DFT results

| Compound | Space group | Functional | Result |
|---|---|---|---|
| Tb2RhSi3 | P63/mmc | DFT-r2SCAN | imaginary dielectric function ε<sub>2</sub> (interband only) at 0.5 eV 32; imaginary dielectric function ε<sub>2</sub> (interband only) at 0.75 eV 36; imaginary dielectric function ε<sub>2</sub> (interband only) at 1 eV 21; imaginary dielectric function ε<sub>2</sub> (interband only) at 1.25 eV 17; imaginary dielectric function ε<sub>2</sub> (interband only) at 1.5 eV 20; imaginary dielectric function ε<sub>2</sub> (interband only) at 2 eV 21 |
| Fe<sub>3</sub>TiHf<sub>2</sub> | P4/mmm | DFT-r2SCAN | imaginary dielectric function ε<sub>2</sub> (interband only) at 0.5 eV 35; imaginary dielectric function ε<sub>2</sub> (interband only) at 0.75 eV 26; imaginary dielectric function ε<sub>2</sub> (interband only) at 1 eV 24; imaginary dielectric function ε<sub>2</sub> (interband only) at 1.25 eV 25; imaginary dielectric function ε<sub>2</sub> (interband only) at 1.5 eV 25; imaginary dielectric function ε<sub>2</sub> (interband only) at 2 eV 22 |
| Au<sub>3</sub>Sr<sub>2</sub> | Immm | DFT-r2SCAN | imaginary dielectric function ε<sub>2</sub> (interband only) at 0.5 eV 37; imaginary dielectric function ε<sub>2</sub> (interband only) at 0.75 eV 32; imaginary dielectric function ε<sub>2</sub> (interband only) at 1 eV 22; imaginary dielectric function ε<sub>2</sub> (interband only) at 1.25 eV 14; imaginary dielectric function ε<sub>2</sub> (interband only) at 1.5 eV 14; imaginary dielectric function ε<sub>2</sub> (interband only) at 2 eV 11 |
| Rh<sub>6</sub>HfSb | P4/mmm | DFT-r2SCAN | imaginary dielectric function ε<sub>2</sub> (interband only) at 0.5 eV 33; imaginary dielectric function ε<sub>2</sub> (interband only) at 0.75 eV 37; imaginary dielectric function ε<sub>2</sub> (interband only) at 1 eV 54; imaginary dielectric function ε<sub>2</sub> (interband only) at 1.25 eV 44; imaginary dielectric function ε<sub>2</sub> (interband only) at 1.5 eV 47; imaginary dielectric function ε<sub>2</sub> (interband only) at 2 eV 35 |
| Ga<sub>3</sub>Zn<sub>2</sub>Y<sub>2</sub> | Cmcm | DFT-r2SCAN | imaginary dielectric function ε<sub>2</sub> (interband only) at 3 eV 15; imaginary dielectric function ε<sub>2</sub> (interband only) at 5 eV 9.0 |
| Y<sub>4</sub>As<sub>3</sub>S | I4/mmm | DFT-r2SCAN | imaginary dielectric function ε<sub>2</sub> (interband only) at 3 eV 8.0; imaginary dielectric function ε<sub>2</sub> (interband only) at 5 eV 8.6 |
| SnCu<sub>2</sub>P | Pmmn | DFT-r2SCAN | imaginary dielectric function ε<sub>2</sub> (interband only) at 3 eV 9.6; imaginary dielectric function ε<sub>2</sub> (interband only) at 5 eV 7.2 |
| Y2Pd | I4/mmm | DFT-r2SCAN | imaginary dielectric function ε<sub>2</sub> (interband only) at 0.5 eV 19; imaginary dielectric function ε<sub>2</sub> (interband only) at 0.75 eV 19; imaginary dielectric function ε<sub>2</sub> (interband only) at 1 eV 28; imaginary dielectric function ε<sub>2</sub> (interband only) at 1.25 eV 25; imaginary dielectric function ε<sub>2</sub> (interband only) at 1.5 eV 23; imaginary dielectric function ε<sub>2</sub> (interband only) at 2 eV 14 |
| Pt<sub>6</sub>MgGe | P4/mmm | DFT-r2SCAN | imaginary dielectric function ε<sub>2</sub> (interband only) at 0.5 eV 10; imaginary dielectric function ε<sub>2</sub> (interband only) at 0.75 eV 22; imaginary dielectric function ε<sub>2</sub> (interband only) at 1 eV 27; imaginary dielectric function ε<sub>2</sub> (interband only) at 1.25 eV 29; imaginary dielectric function ε<sub>2</sub> (interband only) at 1.5 eV 32; imaginary dielectric function ε<sub>2</sub> (interband only) at 2 eV 36 |
| Zr<sub>6</sub>Hf<sub>2</sub>Mg | P-6m2 | DFT-r2SCAN | imaginary dielectric function ε<sub>2</sub> (interband only) at 3 eV 18; imaginary dielectric function ε<sub>2</sub> (interband only) at 5 eV 6.6 |
| Nb<sub>4</sub>GeC<sub>2</sub>Sb | P-6m2 | DFT-r2SCAN | imaginary dielectric function ε<sub>2</sub> (interband only) at 0.5 eV 40; imaginary dielectric function ε<sub>2</sub> (interband only) at 0.75 eV 34; imaginary dielectric function ε<sub>2</sub> (interband only) at 1 eV 30; imaginary dielectric function ε<sub>2</sub> (interband only) at 1.25 eV 36; imaginary dielectric function ε<sub>2</sub> (interband only) at 1.5 eV 32; imaginary dielectric function ε<sub>2</sub> (interband only) at 2 eV 21 |
| HfGaSn | Cmcm | DFT-r2SCAN | imaginary dielectric function ε<sub>2</sub> (interband only) at 0.5 eV 28; imaginary dielectric function ε<sub>2</sub> (interband only) at 0.75 eV 19; imaginary dielectric function ε<sub>2</sub> (interband only) at 1 eV 21; imaginary dielectric function ε<sub>2</sub> (interband only) at 1.25 eV 26; imaginary dielectric function ε<sub>2</sub> (interband only) at 1.5 eV 23; imaginary dielectric function ε<sub>2</sub> (interband only) at 2 eV 30 |
| CrAg<sub>2</sub>O<sub>2</sub> | P-3m1 | r2SCAN+U | imaginary dielectric function ε<sub>2</sub> (interband only) at 3 eV 3.2; imaginary dielectric function ε<sub>2</sub> (interband only) at 5 eV 5.2 |
| Nb6NiRu | Pm-3 | DFT-r2SCAN | imaginary dielectric function ε<sub>2</sub> (interband only) at 3 eV 20; imaginary dielectric function ε<sub>2</sub> (interband only) at 5 eV 12 |
| Nb4SiBi2 | I4/mcm | DFT-r2SCAN | imaginary dielectric function ε<sub>2</sub> (interband only) at 0.5 eV 38; imaginary dielectric function ε<sub>2</sub> (interband only) at 0.75 eV 30; imaginary dielectric function ε<sub>2</sub> (interband only) at 1 eV 28; imaginary dielectric function ε<sub>2</sub> (interband only) at 1.25 eV 24; imaginary dielectric function ε<sub>2</sub> (interband only) at 1.5 eV 25; imaginary dielectric function ε<sub>2</sub> (interband only) at 2 eV 23 |
| Au<sub>4</sub>Cu<sub>15</sub>Ge | P4/mmm | DFT-r2SCAN | imaginary dielectric function ε<sub>2</sub> (interband only) at 3 eV 7.7; imaginary dielectric function ε<sub>2</sub> (interband only) at 5 eV 5.5 |
| PtRh<sub>2</sub>Mg<sub>3</sub> | P4/mmm | DFT-r2SCAN | imaginary dielectric function ε<sub>2</sub> (interband only) at 3 eV 7.8; imaginary dielectric function ε<sub>2</sub> (interband only) at 5 eV 5.1 |
| Pt<sub>3</sub>MgB | C2 | DFT-r2SCAN | imaginary dielectric function ε<sub>2</sub> (interband only) at 0.5 eV 78; imaginary dielectric function ε<sub>2</sub> (interband only) at 0.75 eV 53; imaginary dielectric function ε<sub>2</sub> (interband only) at 1 eV 36; imaginary dielectric function ε<sub>2</sub> (interband only) at 1.25 eV 32; imaginary dielectric function ε<sub>2</sub> (interband only) at 1.5 eV 25; imaginary dielectric function ε<sub>2</sub> (interband only) at 2 eV 22 |
| La6C2NSe3 | C2/m | DFT-r2SCAN | imaginary dielectric function ε<sub>2</sub> (interband only) at 3 eV 4.8; imaginary dielectric function ε<sub>2</sub> (interband only) at 5 eV 7.7 |
| Ni4Zn5 | I4/mmm | DFT-r2SCAN | imaginary dielectric function ε<sub>2</sub> (interband only) at 0.5 eV 98; imaginary dielectric function ε<sub>2</sub> (interband only) at 0.75 eV 44; imaginary dielectric function ε<sub>2</sub> (interband only) at 1 eV 26; imaginary dielectric function ε<sub>2</sub> (interband only) at 1.25 eV 20; imaginary dielectric function ε<sub>2</sub> (interband only) at 1.5 eV 17; imaginary dielectric function ε<sub>2</sub> (interband only) at 2 eV 14 |
| Al<sub>2</sub>Ag<sub>9</sub>Sr<sub>3</sub> | Immm | DFT-r2SCAN | imaginary dielectric function ε<sub>2</sub> (interband only) at 3 eV 3.5; imaginary dielectric function ε<sub>2</sub> (interband only) at 5 eV 4.4 |
| Pd<sub>3</sub>Mg<sub>2</sub>Sc<sub>3</sub> | Immm | DFT-r2SCAN | imaginary dielectric function ε<sub>2</sub> (interband only) at 0.5 eV 84; imaginary dielectric function ε<sub>2</sub> (interband only) at 0.75 eV 51; imaginary dielectric function ε<sub>2</sub> (interband only) at 1 eV 28; imaginary dielectric function ε<sub>2</sub> (interband only) at 1.25 eV 17; imaginary dielectric function ε<sub>2</sub> (interband only) at 1.5 eV 11; imaginary dielectric function ε<sub>2</sub> (interband only) at 2 eV 7.2 |
| PdSi<sub>3</sub>As<sub>2</sub> | P1 | DFT-r2SCAN | imaginary dielectric function ε<sub>2</sub> (interband only) at 0.5 eV 2.0; imaginary dielectric function ε<sub>2</sub> (interband only) at 0.75 eV 6.2; imaginary dielectric function ε<sub>2</sub> (interband only) at 1 eV 14; imaginary dielectric function ε<sub>2</sub> (interband only) at 1.25 eV 16; imaginary dielectric function ε<sub>2</sub> (interband only) at 1.5 eV 17; imaginary dielectric function ε<sub>2</sub> (interband only) at 2 eV 21 |
| AuAgHfMg | F-43m | DFT-r2SCAN | imaginary dielectric function ε<sub>2</sub> (interband only) at 3 eV 8.6; imaginary dielectric function ε<sub>2</sub> (interband only) at 5 eV 7.1 |
| Au<sub>4</sub>Ba<sub>3</sub>Sb<sub>4</sub> | C2/m | r2SCAN+rVV10 | imaginary dielectric function ε<sub>2</sub> (interband only) at 3 eV 11; imaginary dielectric function ε<sub>2</sub> (interband only) at 5 eV 7.3 |
| BiSr | P6<sub>3</sub>/mmc | r2SCAN+rVV10 | imaginary dielectric function ε<sub>2</sub> (interband only) at 3 eV 4.8; imaginary dielectric function ε<sub>2</sub> (interband only) at 5 eV 6.8 |
| GaCuRhSc | F-43m | DFT-r2SCAN | imaginary dielectric function ε<sub>2</sub> (interband only) at 3 eV 15; imaginary dielectric function ε<sub>2</sub> (interband only) at 5 eV 12 |
| ZnAu<sub>5</sub>Sc<sub>6</sub> | Cmmm | DFT-r2SCAN | imaginary dielectric function ε<sub>2</sub> (interband only) at 3 eV 8.6; imaginary dielectric function ε<sub>2</sub> (interband only) at 5 eV 7.7 |
| Zn<sub>5</sub>Au<sub>4</sub>Ag<sub>2</sub> | C2/m | DFT-r2SCAN | imaginary dielectric function ε<sub>2</sub> (interband only) at 0.5 eV 143; imaginary dielectric function ε<sub>2</sub> (interband only) at 0.75 eV 83; imaginary dielectric function ε<sub>2</sub> (interband only) at 1 eV 51; imaginary dielectric function ε<sub>2</sub> (interband only) at 1.25 eV 37; imaginary dielectric function ε<sub>2</sub> (interband only) at 1.5 eV 23; imaginary dielectric function ε<sub>2</sub> (interband only) at 2 eV 11 |
| Ta5W | P4/mmm | DFT-r2SCAN | imaginary dielectric function ε<sub>2</sub> (interband only) at 3 eV 16; imaginary dielectric function ε<sub>2</sub> (interband only) at 5 eV 15 |
| Nb<sub>5</sub>Ti | C2/m | DFT-r2SCAN | imaginary dielectric function ε<sub>2</sub> (interband only) at 3 eV 18; imaginary dielectric function ε<sub>2</sub> (interband only) at 5 eV 16 |
| AlCu<sub>3</sub>Pd<sub>4</sub> | I4/mmm | DFT-r2SCAN | imaginary dielectric function ε<sub>2</sub> (interband only) at 0.5 eV 43; imaginary dielectric function ε<sub>2</sub> (interband only) at 0.75 eV 40; imaginary dielectric function ε<sub>2</sub> (interband only) at 1 eV 38; imaginary dielectric function ε<sub>2</sub> (interband only) at 1.25 eV 32; imaginary dielectric function ε<sub>2</sub> (interband only) at 1.5 eV 26; imaginary dielectric function ε<sub>2</sub> (interband only) at 2 eV 17 |